Calculated properties

| crystal | symmetry | case | theory | work function φ [eV] |
|---|---|---|---|---|
| Ni₈Te (001) | I4/mmm, No. 139 | 7.2-Å-thick slab | DFT-LDA | 4.66 |